Calculated properties

Task: estimate the hybrid DFT (HSE06) result for trigonal Ge₅Sn₇ in P3m1 (remark: doubtful: the k-points may have missed a band edge, or a crossing of bands).
Answer: theoretical smallest direct gap 0.403 eV

Task: estimate the DFT (LDA) result for an isolated sheet of Bi₂Sb₄Se₆Te₃.
Answer: theoretical smallest direct gap 0.978 eV

Task: estimate the DFT (PBEsol) result for calcite-type GaBO3 in R-3c (+1% biaxial strain in the (10-10) plane).
Answer: theoretical smallest direct gap 3.982 eV

Task: estimate the PBEsol+U result for trigonal Mg₂ZnO₃ in P-3m1 ((0001) biaxial strain, ε = +1.2%).
Answer: theoretical smallest direct gap 3.349 eV

Task: estimate the optB88-vdW result for trigonal ordered CdS₀.₇₅Se₀.₂₅ in P3m1 ((0001) biaxial strain, ε = -1%).
Answer: theoretical smallest direct gap 0.602 eV

Q: What does DFT (r2SCAN) give for rhombohedral ordered In₀.₂Ga₀.₈N in R3m ((0001) biaxial strain, ε = +3%)?
A: The theoretical smallest direct gap is 1.067 eV.
Experimentally, In0.2Ga0.8N (alloy, P63mc) has a band gap of 2.4 eV (film, 298 K, n-type, corrected for Fermi energy using interpolated electron mass, resonant Raman scattering).

Q: What does B3LYP give for rhombohedral ordered Cd₀.₅Hg₀.₅Te in R3m?
A: The theoretical smallest direct gap is 0.711 eV.

Task: estimate the hybrid DFT (HSE06) result for monoclinic ordered Sn₀.₅Ge₀.₂₅Si₀.₂₅O₂ in P2/m.
Answer: theoretical smallest direct gap 3.299 eV